Calculated properties

Formula & Space group & System & Theory & Remark & E_f [eV] \\
\hline
ordered MoS₁.₅Se₀.₅ & P3m1, trigonal & point defect Sᵢ×, 24 atoms per supercell, pure elements as reference & LAK & doubtful: it includes the strain energy of another functional's geometry & 4.21 \\
HfZr2TiN4 & P4/mmm & neutral Zr vacancy, 32-atom cell, from the pure elements & r²SCAN & - & 3.07 \\
ordered WSe₁.₂₅Te₀.₇₅ & Pm, monoclinic & point defect Va_Se× (site 1 of 5), 24 atoms per supercell, pure elements as reference & LDA & doubtful: it includes the strain energy of another functional's geometry & 3.80 \\
Cd₅ZnSe₃Te₃ & Cm, monoclinic & point defect Se_Te× (next to 3 Cd and 1 Zn), 36 atoms per supercell, pure elements as reference & LAK & doubtful: it includes the strain energy of another functional's geometry & -0.72 \\
Li₂VAlO₄ & Pmmn, orthorhombic & point defect Va_Li×, 32 atoms per supercell, pure elements as reference & r2SCAN+rVV10 & - & 2.18 \\
pyrite-type platinum diphosphide & Pa3̄, cubic & point defect Va_Pt×, 24-atom supercell, Pt-rich conditions & PET-OMat-S (machine-learned potential) & - & 5.80 \\
In₂AlP₂As & Imm2, orthorhombic & point defect Va_As×, 30 atoms per supercell, pure elements as reference & vdW-DF-cx & doubtful: it includes the strain energy of another functional's geometry & 3.31 \\
potassium molybdate(VI) (K₂MoO₄) & Fd3̄m, cubic & point defect Va_Mo×, 28 atoms per supercell, pure elements as reference & PBEsol & - & 16.79 \\
ScGeSbTe4 & - & neutral Te-on-Sb antisite in a sheet, 28-atom cell, from the pure elements & PBEsol & doubtful & -0.42 \\
Ta₃TiC₄ & Pm3̄m, cubic & point defect Va_C× (next to 6 Ta), 32 atoms per supercell, pure elements as reference & MACE-MPA-0 (machine-learned potential) & - & 0.61 \\
TaWSSe3 & P3m1 & neutral Ta vacancy, 24-atom cell, from the pure elements & PET-OMat-S (machine-learned potential) & doubtful: it includes the strain energy of another functional's geometry & 4.50 \\
Na3LiAl4O8 & C2 & neutral Na vacancy (site 2 of 2), 32-atom cell, from the pure elements & PBEsol & - & 4.24 \\
Bi₂Sb₂Se₃Te₃ & Cm, monoclinic & point defect Va_Se× (site 2 of 3), 30 atoms per supercell, pure elements as reference & MACE-MPA-0+D3(BJ) (machine-learned potential) & - & 2.04 \\
Ni₂CuAl₃ & Cmmm, orthorhombic & point defect Ni_Cu×, 24 atoms per supercell, pure elements as reference & PBE & doubtful: it includes the strain energy of another functional's geometry & -0.97 \\
ordered Ga₀.₅Al₀.₅P & Cm, monoclinic & point defect Va_Ga× (site 2 of 2), 32 atoms per supercell, pure elements as reference & PBE & - & 4.24 \\
Ag₂InGaS₄ & I4̄, tetragonal & point defect Va_In×, 32 atoms per supercell, pure elements as reference & PET-OMat-S+D3(BJ) (machine-learned potential) & - & 4.09 \\
ordered In₀.₂Ga₀.₈Sb & Cm, monoclinic & point defect Ga_Sb× (site 5 of 5), 30 atoms per supercell, pure elements as reference & r²SCAN & doubtful: it includes the strain energy of another functional's geometry & 1.20 \\
CsRb₄Ca₂As₃ & I4/mmm, tetragonal & point defect Va_As× (4-fold site), 30 atoms per supercell, pure elements as reference & LDA & doubtful: it includes the strain energy of another functional's geometry & 4.31 \\
rock-salt ScN & Fm-3m & neutral F interstitial, 32-atom cell, N-rich & AM05 & doubtful: it includes the strain energy of another functional's geometry & 0.87 \\
alpha-Ta2C & P-3m1 & neutral Ta interstitial, 27-atom cell, C-rich & PBEsol & - & 10.26 \\
MnIn2O4 & Fd-3m & neutral Mn-on-In antisite, 28-atom cell, from the pure elements & MS2 & doubtful: it includes the strain energy of another functional's geometry & -0.27 \\
β-gallium(II) selenide & - & point defect Va_Ga×, 32-atom supercell, Se-rich conditions & LDA & doubtful: it includes the strain energy of another functional's geometry & 1.43 \\
LaYNb₂O₈ & C2, monoclinic & point defect Y_Nb× (site 1 of 2), 24 atoms per supercell, pure elements as reference & PBEsol & - & 3.65 \\
BiSbTe₃ & P1̄, triclinic & point defect Va_Te× (next to 3 Bi and 3 Sb), 30 atoms per supercell, pure elements as reference & PBEsol+D3(BJ) & doubtful: it includes the strain energy of another functional's geometry & 2.24 \\